Within rev-vdW-DF2, Al(CH3)3(ads) → Al(CH3)2(ads) + CH3(ads) on RuAl(100) (Al termination, Ru precoverage 22.3 nm⁻²) (slab cell with a surface area of 1.07 nm²) (remark: this method missed its lab check on clean surfaces' barriers; the program warned about an electronic state; the layer is metastable; no saddle was found on the path) is found to have an E_max(proposed path) − E(gas-phase reactant) of -3.54 eV and a coverage-induced shift of the proposed path's energy maximum (vs. clean surface, gas-phase reference) of -3.00 eV.
A C atom (bonded to 3 H and N; 2.0 Å above the adsorbate-free surface's top heavy atom) of intact adsorbed SiMe3(NMe2) on clean (0001) surface of β-Si3N4 (coverage 0.67 × 10¹⁴ cm⁻²) was studied in r²SCAN on r²SCAN+rVV10 geometries (remark: the surface is metastable, as it has a lower form; at best metastable, as a reacted form is lower), where its ground-state QTAIM charge of C equals 0.25 e, its Bader charge on C in the core-hole state, including the charge of the hole equals -0.82 e and its Bader electrons gained by the adsorbate upon core-hole creation (overestimates the charge transfer) equals 0.14.